First-principles data

HSE06 on r²SCAN geometries gives a Zn atom (bonded to 5 O; 2.90 Å from the defect) at an O vacancy holding one H (charge +1; as H on metal; the missing O was bonded to 3 In and 1 Zn; nearest metals In at 2.0 Å, In at 2.4 Å, In at 2.5 Å, Zn at 2.9 Å and In at 3.4 Å) in amorphous In-Ga-Zn oxide (In:Ga:Zn = 5:1:3) (remark: such values missed their lab check; a learned potential made the glass; the structure isn't a minimum in HSE06; the sign means little, as η is near 1) a QCC C_Q for Zn-67 of -30.1 MHz. RPBE//r²SCAN+rVV10 predicts that a full inhibitor layer of N,N-dimethylaniline (bound by PhNMe2 → C8H10N* + ½ H2) on clean Ru(0001) (lateral cell area 1.57 nm², 1.9 molecules per square nanometre) (remark: r2SCAN+rVV10 missed its lab check on layers' densities and losses) has a mean ΔE_rxn per molecule of 0.46 eV and a ΔE_rxn for re-adsorbing the most weakly bound molecule of 1.24 eV. HSE06 on r²SCAN geometries predicts that an extra Zn atom in fluorosilicate glass (SiOF) with 7% F (charge +1, Fermi level at mid-gap, mean over cells' lowest sites) (remark: not checked against measurements; the glass is a bond-switching model) has an insertion energy relative to an isolated Zn atom of 0.72 eV. PBEsol on HSE06 geometries predicts that a Vac_Al center in θ-Al₂O₃ (space group C2/m, No. 12) (charge -2, spin 1/2, on the Al site with 4 O at a mean 1.77 Å, about Cs symmetry, nucleus: Al with 6 O at 1.85 to 2.02 Å, 1.9 Å from the atom with the most spin, mean of 2 alike) (remark: the isotropic part lacks core polarization) has an isotropic component of the aluminum-27 hyperfine interaction of -22.6 MHz and an axial part b of the aluminum-27 hyperfine interaction (A∥ = A_iso + 2b) of 0.95 MHz. B2GP-PLYP-D3(BJ)//ωB97X-D3(BJ) predicts that cleavage of the RuF₂Cl–F bond in gas-phase RuF₃Cl (remark: not checked against measurements; a ground state's spin is unsure) has a BDE at 0 K of 3.13 eV. ωB97M-V//ωB97X-D3(BJ) gives gaseous CrI2 (name: chromium diiodide) (remark: spin-contaminated) an I 5p contribution to the hole orbital after ionisation without geometry relaxation of 70 %, a Cr 3d contribution to the hole orbital after ionisation without geometry relaxation of 28 % and an RMS radius of the orbital vacated by vertical ionization of 2.3 Å. r2SCAN meta-GGA predicts that an In atom (bonded to 5 O at 2.07 to 2.30 Å) in amorphous In₂O₃ (a-In₂O₃) (defect-free quenched configuration #3) (remark: such values missed their lab check, which had only other elements; a learned potential made the glass; the sign means little, as η is near 1) has a ¹¹⁵In quadrupolar coupling constant C_Q of -230 MHz and a quadrupolar asymmetry of 0.94. HSE06 ΔSCF on r²SCAN geometries gives a Ti_B center in zinc-blende BAs (charge +1, atom: B with 4 As at 2.07 to 2.11 Å and 1 Ti at 2.70 Å, 2.7 Å from the defect) (remark: such values missed their lab check, which had only other elements) a B 1s core-electron binding energy shift (ΔCEBE) relative to the pristine lattice of 0.61 eV. r²SCAN+rVV10 gives brookite TiO2 with 1 Al for Ti and 1 Sb for Ti in 16 formula units (most stable configuration found, fully relaxed cell, P1 symmetry) (remark: not checked against measurements; the brookite cell's phonons weren't tested) an average distance from Ti to its bonded neighbors of 1.943 Å, an ECoN(Ti) of 5.8, an average distance from Sb to its bonded neighbors of 1.974 Å, an ECoN(Sb) of 6, an average distance from Al to its bonded neighbors of 1.914 Å and an ECoN(Al) of 6. B2GP-PLYP-D3(BJ)//ωB97X-D3(BJ) predicts that the gas-phase DEA reaction C₂H₅F + e⁻ → CH₃CHF + H⁻ (parent molecule: fluoroethane) (remark: not checked against measurements) has a minimum energy thermochemically required for the reaction at 0 K of 3.60 eV. ωB97M(2) with measured sublimation enthalpies and rev-vdW-DF2's formation energy of the solid predicts that the reaction Ta(N(CH3)2)5(g) + 3/2 [AlH(CH3)2]3(g) → Al3Ta(s) + 3/2 Al(CH3)3(g) + 5 CH3NCH2(g) + 5/2 H2(g) + 9/2 CH4(g) (remark: the same calculation in ωB97M-V missed its lab check) has a ΔrH(298 K) of 4.72 eV. r²SCAN+rVV10 gives a free-standing (010) slab of polar orthorhombic (Pca21) HfO₂ with 6 cation layers (polar along c, each face carrying 3 H₂O per 26 Å² surface cell) (remark: not checked against measurements; some molecules are loosely bound and turn easily; sensitive to the arrangement of H; the k-mesh can miss a band edge) a χ (from bulk CBM, face with higher E_vac) of 1.45 eV and an E_vac − E_CBM(bulk) at the face with the lower vacuum level of 1.41 eV. harmonic transition-state theory on RPBE//rev-vdW-DF2 gives the reaction CH3I* → CH3* + I* on Cu(111) (remark: the reactant is unbound in this method, so this means little) a base-10 logarithm of the forward reaction rate constant in s⁻¹ at 200 °C of 5.0, a base-10 logarithm of the forward reaction rate constant in s⁻¹ at 300 °C of 6.3 and a base-10 logarithm of the forward reaction rate constant in s⁻¹ at 400 °C of 7.3. ωB97M-V//ωB97X-D3(BJ) gives the gas-phase dissociation GaCpMe2 → GaMe2 + Cp (remark: not checked against measurements) a BDE at 0 K of 2.92 eV. r²SCAN+rVV10 on rescaled r²SCAN geometries gives P bound to a monovacancy in Ir (space group Fm3̄m, No. 225) (P in 12-fold Ir coordination) (remark: not checked against measurements; the small cell strains the interstitial, raising its energy) an interstitial P–vacancy binding energy without zero-point correction (positive = attractive) of 3.92 eV and a trapping energy of interstitial phosphorus at the vacancy (positive if trapping is favourable, including r2SCAN zero-point energy) of 3.99 eV. HSE06-D3(BJ)//r²SCAN+rVV10 gives the reaction O-AlBr2* + H → O-AlBr* + HBr (ligand's removal by a hydrogen atom; following O-H* + AlBr3 → O-AlBr2* + HBr; the grafted Al is bonded to one O and one OH of the surface) on (101)-oriented alpha-cristobalite SiO₂ with a silanol number of 4.9 OH/nm2 (all single silanols) (1.63 nm² surface cell) (remark: not checked against measurements) an energy of reaction ΔEr (reactants and products both separated) of 0.94 eV, a relative energy of the adsorbed product state before desorption (separated reactants = 0) of 0.58 eV and a desorption energy E_des of the gaseous product of 0.36 eV. PBE0-D3(BJ)/SMD//B3LYP-D4 with 12 explicit outer waters gives the aqueous equilibrium [Ga(HO2)2(H2O)4]⁺ + HO2⁻ ⇌ [Ga(HO2)3(H2O)2] + 2 H2O (ligand, in any protonation state: peroxide) (remark: the same calculation in ωB97M-V/SMD missed its lab check; the method's mean absolute error on like measurements is 2.2 log units) a common logarithm of the equilibrium binding constant at 25 °C of 2.2. ωB97M-V/SMD//B3LYP-D4 with no outer waters gives the aqueous conversion of [Pb(HO2)(OH)(H2O)2] (distorted seesaw, singlet, ligand bound by 1 O, protonated at O) to [Pb(HO2)(OH)(H2O)] (trigonal pyramidal, singlet, ligand bound by 1 O, protonated at O) (balanced by liquid water; ligand, in any protonation state: peroxide) (remark: not checked against measurements) a change in standard Gibbs free energy at 25 °C of -9.5 kJ mol⁻¹. r2SCAN meta-GGA gives a Ga atom (bonded to 4 O; 3.80 Å from the defect) at an O vacancy holding one H (charge -1; as H on metal; the missing O was bonded to 3 In; nearest metals In at 1.5 Å, In at 2.2 Å, Ga at 2.5 Å, In at 2.7 Å and In at 3.5 Å) in a-InGaZnO (In:Ga:Zn = 3:1:2) (remark: such values missed their lab check; a learned potential made the glass; it may ionize in a larger cell; metals trap two of the electrons, and in HSE06 such forms are almost never as stable as charge +1; includes a lasting rearrangement of the glass; the sign means little, as η is near 1) a nuclear quadrupole coupling constant C_Q of ⁷¹Ga of 17.6 MHz and a quadrupolar asymmetry of 1. HSE06 on r²SCAN geometries gives a Zn atom (neighbours O at 1.87, 1.90, 1.96 and 2.32 Å; nearest metal Ga at 3.08 Å; 3.24 Å from the defect) at an O vacancy holding one H (charge 0; as H on metal; the missing O was bonded to 1 In, 1 Ga and 1 Zn; nearest metals Ga at 1.8 Å, Zn at 2.1 Å, In at 2.5 Å, Zn at 2.7 Å and Zn at 3.2 Å) in amorphous InGaZnO₄ (a-InGaZnO₄) (remark: a learned potential made the glass; it may ionize in a larger cell; this form is never the stable one in HSE06) a s-orbital spin population in the atom's PAW sphere of 0.006 electrons, a p-electron spin moment of the atom within its PAW sphere of 0.005 electrons and a local d spin magnetization in the PAW sphere of 0.001 electrons. ωB97X-D3(BJ) gives gaseous WHCl⁺ (quartet, cation of: chlorohydridotungsten) a harmonic vibrational frequency of mode 1 of 3 (ascending order) of 445 cm⁻¹, a harmonic vibrational frequency of mode 2 of 3 (ascending order) of 496 cm⁻¹ and a harmonic vibrational frequency of mode 3 of 3 (ascending order) of 2105 cm⁻¹. PBEsol on HSE06 geometries predicts that the (Vac_O + Vac_O) complex in bixbyite Y₂O₃ (charge -1, spin 1/2, about C2 symmetry, nucleus: Y with 5 O at 2.28 to 2.31 Å, 3.96 Å from the atom with the most spin, mean of 2 alike) (remark: hardly checked against measurements for such a metal; the orbital term is left out, and may be large; the isotropic part lacks core polarization) has an A_iso(⁸⁹Y) of -38.3 MHz and an A_dip(⁸⁹Y) (A∥ = A_iso + 2A_dip) of -2.06 MHz. r²SCAN-D4/SMD//B3LYP-D4 predicts that the aqueous cleavage of the Si-N bond of Si(OH)3-N(SiH3)2 (a cluster model of silicon nitride) by NH2OH (by its O) (3 further explicit waters, etchant at 1 mol/L, associative path) (remark: this method missed its lab check; the change with temperature is unreliable; ωB97M-V's Si-N barriers are far below those from measured etch rates) has a log10 of the pseudo-first-order Eyring rate constant per bond in s⁻¹ at 80 °C and 1 mol/L etchant of 0.9. r²SCAN-D4//ωB97X-D3(BJ) gives the gas-phase dissociation LaHEt2 → LaHEt + C2H5 (remark: not checked against measurements) a BDE at 0 K of 2.46 eV. HSE06 hybrid DFT predicts that the (Fᵢ + As_Si) complex in Si (minimum-energy configuration at every charge state) (remark: the pair may not be bound) has a relaxation volume at charge +2, Fermi level at the top of the valence band of 15.9 Å³, an Ω_rel for q = +2 with EF at the conduction-band minimum of 10.3 Å³, a (dE_f/dε_∥)_min over orientations, (001) biaxial strain, tension positive, q = +2, EF = E_VBM of -124 meV/%, an upper bound over defect orientations of the formation energy change per unit tensile biaxial strain in the (001) plane, charge +2, Fermi level at VBM of -122 meV/%, a strain derivative of the defect formation energy for uniaxial stress along [110] (tensile strain positive), charge state +2, EF at the VBM, minimum over defect orientations of -101 meV/% and an upper limit over orientations of the formation energy vs. tensile strain slope, uniaxial stress along [110], charge +2, Fermi energy at the valence band edge of -13 meV/%. binary-encounter-Bethe (BEB) theory on Hartree-Fock orbitals with an ωB97M-V threshold gives gaseous VOCl3 (name: trichlorooxovanadium) (remark: not checked against measurements; Hartree-Fock's electronic state may differ from DFT's) an electron-impact total ionization cross section (TICS) at 12 eV of 0.0115 Å², an electron-impact total ionization cross section (TICS) at 15 eV of 0.726 Å², an electron-impact total ionization cross section (TICS) at 20 eV of 3.60 Å², an electron-impact total ionization cross section (TICS) at 30 eV of 7.73 Å², an electron-impact total ionization cross section (TICS) at 50 eV of 11.4 Å² and an electron-impact total ionization cross section (TICS) at 70 eV of 12.3 Å². ωB97M-V//ωB97X-D3(BJ) predicts that the gas-phase dissociative ionization e⁻ + GeF(OH) → GeF⁺ + OH + 2 e⁻ (remark: not checked against measurements) has a minimum energy thermochemically required for the reaction at 0 K of 12.03 eV. rev-vdW-DF2 with HSE06 band edges gives a Mg_Be center in bromellite (BeO) (Δμi = 0 for all elements, relative to the elemental phases) (remark: not converged with the cell's size; not checked against measurements) a defect formation enthalpy with the Fermi energy at midgap of 1.56 eV and a most stable charge state with the Fermi level at midgap of 0.00 e. harmonic transition-state theory on RPBE//rev-vdW-DF2 gives HF_ads → F_ads + H_ads on the (110) surface of tungsten a base-10 logarithm of the forward reaction rate constant in s⁻¹ at 200 °C of 11.7, a base-10 logarithm of the forward reaction rate constant in s⁻¹ at 300 °C of 11.7, a base-10 logarithm of the forward reaction rate constant in s⁻¹ at 400 °C of 11.8, a log₁₀(k_−1/s⁻¹), reverse step, per site with θ = 1 for each reacting adsorbate, T = 300 °C of -0.1 and a log10 of the reactive sticking coefficient at 300 °C of -2.2. r2SCAN meta-GGA gives a Si atom (bonded to 3 O at 1.65 to 1.73 Å and 1 Ru at 2.34 Å; 2.1 Å into the amorphous SiO2 from the electrode's outer plane) in a stack of Ru(0001)/amorphous SiO₂/Ru(0001) with an excess of 1.1 O atoms nm⁻² (remark: one small model of the interface) a ground-state QTAIM charge of Si of 2.45 e and a core-hole-induced increase in on-site electron occupation for bands within about 1 eV of EF of 0.02. rev-vdW-DF2//r²SCAN+rVV10 gives an inhibitor layer of butylphosphonic acid (bound by BuPO3H2 → PC4H10O3* + ½ H2) on clean Mo(110) (1.54 nm² surface unit cell) (remark: r2SCAN+rVV10 missed its lab check on layers' densities and losses) an incremental reaction energy per molecule from 0 to 0.7 molecules per nm² of -2.81 eV, an incremental reaction energy per molecule from 0.7 to 1.3 molecules per nm² of -2.77 eV, an incremental reaction energy per molecule from 1.3 to 2 molecules per nm² of -2.79 eV, an incremental reaction energy per molecule from 2 to 2.6 molecules per nm² of -2.83 eV, an incremental reaction energy per molecule from 2.6 to 3.3 molecules per nm² of -2.85 eV and an incremental reaction energy per molecule from 3.3 to 3.9 molecules per nm² of -3.17 eV. rev-vdW-DF2 predicts that COOH_ads → CO₂_ads + H_ads on aluminum-terminated theta-phase CuAl₂(001) has an O–H distance in the transition state, breaking bond of 1.33 Å, a magnitude of the imaginary vibrational wavenumber at the saddle point, slab kept rigid of 1462 cm⁻¹, a net atomic Bader charges summed over the adsorbate in the transition state of -1.64 e and a ZPE correction to the forward barrier of -0.19 eV.